r2SCAN ΔSCF on r2SCAN+rVV10 geometries run on (101) surface of α-cristobalite SiO2 with a single-silanol density of 4.9 nm⁻², surface O atom (bonded to H and Si, and to Al of the adsorbate; level with the adsorbate-free surface's top heavy atom) beside intact adsorbed AlHMe2, coverage 0.61 per nm² (remark: its lab check passed, but had no case like this) finished: O 1s XPS binding energy referred to the vacuum level of the surface before adsorption and calibrated to a single measured peak = 539.91 eV, EB(O 1s) − EB(substrate O 1s) = 1.94 eV, initial-state contribution to the substrate-referenced oxygen 1s binding-energy shift = 1.59 eV, core-hole screening contribution to the O 1s BE shift relative to the substrate signal = 0.35 eV